Task: estimate the harmonic transition-state theory on r²SCAN+rVV10//rev-vdW-DF2 result for the decomposition of surface-bound RhH(PF3)4 to surface-bound Rh(PF3)4 and H on Rh(111) with 5.7 coadsorbed NH per nm² (in-plane cell area 1.57 nm²) (remark: the same calculation in rev-vdW-DF2 missed its lab check on clean surfaces' barriers; any barrier to entering the layer is left out; the slab's lower magnetic state isn't used; may be too fast, as any rise to the separated fragments isn't counted).
Answer: base-10 logarithm of the reaction probability per incident gas molecule at 300 °C, if not blocked by the layer 0.0

Task: estimate the harmonic transition-state theory on r²SCAN+rVV10//rev-vdW-DF2 result for the decomposition of surface-bound MoO2Cl2 to surface-bound MoO2Cl and Cl on Mo(321) with 7.2 coadsorbed CH3 per nm² (in-plane cell area 1.11 nm²) (remark: the same calculation in rev-vdW-DF2 missed its lab check on clean surfaces' barriers; the barrier may be too high, as the path starts above the reactants' lowest state; the layer rearranges into a higher form than its reference, and a lower one may exist; the search may have missed a lower arrangement of the layer; no saddle was found on the path; may be too fast, as any rise to the separated fragments isn't counted).
Answer: base-10 logarithm of the reaction probability per incident gas molecule at 300 °C, if not blocked by the layer 0.0

Task: estimate the harmonic transition-state theory on r²SCAN+rVV10//rev-vdW-DF2 result for the decomposition of surface-bound RuCl2(CO)3 to surface-bound RuCl(CO)3 and Cl on Ru(0001) with 3.9 coadsorbed CH3 per nm² (in-plane cell area 1.02 nm²) (remark: the same calculation in rev-vdW-DF2 missed its lab check on clean surfaces' barriers; may be too fast, as any rise to the separated fragments isn't counted).
Answer: base-10 logarithm of the reaction probability per incident gas molecule at 300 °C, if not blocked by the layer 0.0

Task: estimate the harmonic transition-state theory on optB88-vdW//rev-vdW-DF2 result for CH3OH* → CH2OH* + H* on EtCp-precovered Ir(211) (1.6 EtCp/nm²) (in-plane cell area 1.82 nm²) (remark: the same calculation in rev-vdW-DF2 missed its lab check on clean surfaces' barriers; the barrier may be too high, as the path starts above the reactants' lowest state; any barrier to entering the layer is left out).
Answer: base-10 logarithm of the reaction probability per incident gas molecule at 300 °C, if not blocked by the layer -0.9